Simulation summary

Crystal & Symmetry & Method & Result \\
\hline
tetragonal Ag3Pt & I4/mmm & r2SCAN+SOC & formation energy 0.0 eV per atom \\
Rb2NaTlI4 & P2/m & DFT-LDA & volume 40 Å³ per atom \\